Formula	Space group	Case	Functional	Incompressibility [GPa]
trigonal Pb3La2Cl12	P-3	NSP calculation	r2SCAN+rVV10	43
Li2MnTeO6	P-31c	-	r2SCAN+rVV10	100